Calculated properties

TiSnSSe3 in Cm, 2D sheet, 2L by optB86b-vdW => density of states within about 0.2 eV of the Fermi energy 0.217 states/eV per atom